DFT results

1. MnPdGe₂ (manganese palladium germanide) [P2₁]: DFT-r2SCAN maximum atomic magnetic moment μ_max 3.22 μB, saturation magnetization 0.00 T, magnitude of the spin polarization at the Fermi level 0.00 %, energy advantage of parallel spin alignment over the best alternative arrangement -37 meV per magnetic atom
2. Cu2Al2O5 [P-1]: DFT-r2SCAN D_calc 4.90 g/cm^3, formation energy with respect to competing phases 31 meV atom⁻¹, cohesive energy (E_coh) 5.39 eV atom⁻¹
3. FeAl₂Ge (iron aluminum germanide) [Amm2]: DFT-r2SCAN average volume per atom 15.4 Å³/atom
4. NaV₄S₈ (sodium vanadium sulfide) [Cm]: DFT-r2SCAN enthalpy of formation -1.14 eV atom⁻¹
5. SrRu₂SiBi₂ [P1]: DFT-r2SCAN enthalpy of formation -0.50 eV atom⁻¹
6. FeCo₂Pd₂Pt intermetallic [Amm2], double counting: fixed, bands: pbesol, kelvin: 600: PBEsol+DMFT at 600 K with a fixed double counting, paramagnetic band gap of the paramagnetic state from DMFT 0.0 eV, largest screened local moment along one axis from paramagnetic DMFT 2.86 μB, largest unscreened (instantaneous) local moment along one axis within DMFT 3.00 μB
7. LiMn₂ intermetallic [I4/mmm]: DFT-r2SCAN magnetization M 0.00 Bohr magnetons per atom
8. Cu₂TaAl intermetallic [Cm], spin polarisation off: DFT-r2SCAN average volume per atom 13.7 Å³/atom
9. Sc2WN4 [Imma]: DFT-r2SCAN enthalpy of formation -1.43 eV atom⁻¹
10. Ir5Bi [P-3]: DFT-r2SCAN D_calc 17.74 g/cm^3, formation energy with respect to competing phases 48 meV atom⁻¹, cohesive energy (E_coh) 6.28 eV atom⁻¹, N(E_F) 0.74 per eV per atom
11. CrMoN2 [Pmn21]: DFT-r2SCAN modulus of rigidity (G) 210.9 GPa, Young's modulus E 512 GPa
12. V2CoRu3GeAs [Pmm2]: DFT-PBEsol K_0 243 GPa